First-principles data

Crystal	Space group	Method	Energy of formation [eV per atom]
orthorhombic NiFe	Cmmm	PBE	-0.04